- Rh self-adatom on Rh(111) with 25 at.% W in the outermost layer: PBEsol (remark: the added element's arrangement is assumed) nearest-neighbour distance to Rh at the saddle point for the most facile hop 2.41 Å, hTS of the easiest hop (zero at the clean surface's outermost atom) 1.92 Å, Bader charge at the transition state for the most favourable hop -0.04 e, adatom spin moment magnitude (Hirshfeld) at the lowest-barrier hopping saddle point 0.00 Bohr magnetons